1. (11-20)-oriented zinc silicon nitride surface (P3m1, #156), 7.6 Å slab: revPBE+D3(BJ) electron affinity χ 3.9 eV
2. AlBN<sub>2</sub>, slab cut parallel to the (11-20) plane, ca. 7 Å thick, outermost nitrogen exchanged for phosphorus: PBE+D3(BJ) electron affinity χ 3.6 eV
3. WSSe (R3m, #160), isolated sheet, 2 ML: DFT (LDA) (remark: doubtful) electron affinity χ 4.8 eV
4. β-Si3N4 (P63/m), (0001) surface, 5.8 Å film: DFT (r2SCAN) electron affinity χ 3.6 eV [measured: Si3N4 (amorphous): electron affinity 2.1 eV]
5. orthorhombic ZnGeN2 (Pna21), (100) surface, 8.2 Å film: DFT (PBE) electron affinity χ 4.0 eV
6. silver copper bromide AgCuBr<sub>2</sub> (R3m, #160), (11-20) slab, 8.4 Å slab: DFT (PBE) electron affinity χ 4.2 eV
7. W<sub>2</sub>MoS<sub>4</sub>Se<sub>2</sub>, isolated sheet: revTPSS (remark: doubtful) electron affinity χ 4.1 eV
8. (010)-oriented ordered MgSe<sub>0.25</sub>Te<sub>0.75</sub> surface (Cm, #8), 4.5 Å slab: DFT (LDA) electron affinity χ 3.2 eV
9. (110)-oriented B1 aluminum nitride surface, 8.6 Å slab: DFT (LDA) electron affinity χ 3.6 eV [measured: AlN (P63mc): electron affinity 1.9 eV]
10. (010)-oriented SnGe<sub>2</sub>SeTe<sub>2</sub> surface (Cm, #8), 6.3 Å slab: DFT (PBEsol) electron affinity χ 4.3 eV
11. (110)-oriented rock-salt barium sulphide surface (Fm-3m, #225), 9.1 Å slab: DFT (r2SCAN) electron affinity χ 1.5 eV [measured: BaS (cubic, Fm-3m): electron affinity 0.84 eV (800 K)]
12. yttrium scandium indium nitride YScIn<sub>2</sub>N<sub>4</sub> (C2/m, #12), (010) slab, 6.7 Å slab: DFT (PBE) electron affinity χ 3.8 eV
13. MoSeTe (P-3m1, #164), isolated sheet, 3 ML: DFT (LDA) (remark: doubtful) electron affinity χ 4.5 eV
14. ε-gallium(II) telluride, isolated sheet, 3 ML: HSE06@PBE electron affinity χ 3.7 eV
15. tungsten dioxide, isolated sheet: DFT (PBE) electron affinity χ 4.9 eV
16. zirconium nitride chloride (R-3m, #166), isolated sheet, 3 ML: vdW-DF-cx electron affinity χ 4.9 eV
17. InGaAlP3 (Imm2), (010) surface, 7.9 Å film: DFT (PBEsol) electron affinity χ 4.2 eV
18. silver tantalum sulfide AgTaS<sub>3</sub> (Cmcm, #63), (110) slab, 13.0 Å slab: WC electron affinity χ 5.3 eV
19. yttrium aluminum indium nitride YAlInN<sub>3</sub> (P3m1, #156), (11-20) slab, 8.1 Å slab: DFT (PBEsol) electron affinity χ 3.1 eV
20. (100)-oriented Lu<sub>2</sub>Si<sub>3</sub>N<sub>4</sub>O<sub>3</sub> surface (P-42<sub>1</sub>m, #113), 11.4 Å slab: DFT (PBE) electron affinity χ 3.3 eV
21. (11-20)-oriented ordered Mg<sub>0.5</sub>Zn<sub>0.5</sub>O surface (R3m, #160), 8.1 Å slab: r2SCAN+rVV10 electron affinity χ 3.3 eV
22. InAl2P2As (Imm2), (100) surface, 4.0 Å film: DFT (PBEsol) electron affinity χ 3.8 eV
23. ordered MoS<sub>1.5</sub>Se<sub>0.5</sub> (Cm, #8), isolated sheet, 2 ML: DFT (r2SCAN) (remark: doubtful) electron affinity χ 4.1 eV
24. hafnium tin oxide HfSnO<sub>4</sub>, slab cut parallel to the (010) plane, ~7 Å slab cut parallel to {100} of the tetragonal parent structure, with Se occupying the outermost O sites: PW91 electron affinity χ 5.2 eV